First-principles data

We ran r2SCAN-D4//ωB97X-D3(BJ) on the gas-phase dissociative ionization e⁻ + Ta(NtBu)Br2 → Ta(NtBu)Br⁺ + Br + 2 e⁻ (remark: not checked against measurements) and found that its thermochemical reaction threshold ΔE(0 K) is 11.53 eV.

When H loss from SiH2Cl2* to form SiHCl2* and H* on the Si-terminated (111) facet of C54-type TiSi2 already bearing 10.3 Cl adatoms per nm² (A = 1.36 nm²) is calculated with harmonic transition-state theory on optB88-vdW//rev-vdW-DF2 (remark: the same calculation in rev-vdW-DF2 missed its lab check on clean surfaces' barriers; the layer has a lower arrangement that the search missed; the surface itself rearranges; counts from the reactant's rearranged layer; the top may be too high, as its layer is in a higher form than the reactant's; may include a further rebuilding of the surface), the decadic logarithm of the reactive sticking coefficient at 300 °C in the absence of blocking by the layer is -14.0.

We ran RPBE + Boltzmann transport on NiAs-type CuSn (remark: the same calculation in r2SCAN missed its lab check) and found that its ρ_ph along the a axis at 295 K is 6.40 micro-ohm cm, its electrical resistivity due to phonon scattering at 295 K, current along c is 8.70 micro-ohm cm and its phonon-limited electrical resistivity at 295 K, averaged over directions is 7.02 micro-ohm cm.

When AlMe3 adsorbed on hydroxylated anatase TiO2(001), with 4.7 terminal OH per nm² (coverage 0.78 per nm², reacted: split into AlCH3 (on O) and C2H6 (unbound), 2 Al-C bonds opened and 1 C-C bond formed) is calculated with rev-vdW-DF2//r2SCAN+rVV10 (remark: not checked against measurements; electrons probably enter the slab's conduction band, so it's sensitive to the cell and method; the real surface's reconstruction is left out; counts from the monomer, though the vapour can be largely dimers; other products may be lower), the energy of reactive adsorption from the gas phase, negative for exothermic adsorption is -2.32 eV.